bare tungsten(110), (diisopropylamino)silane adsorbed, 1.13 nm² surface unit cell | r²SCAN+rVV10 | closest approach of the molecule's Si to any surface W atom 2.49 angstrom | closest approach of the molecule's H to any surface W atom 1.80 angstrom | maximum adsorption-induced Si–H bond stretching in the molecule 18 % | total Bader charge of the adsorbed molecule -0.64 e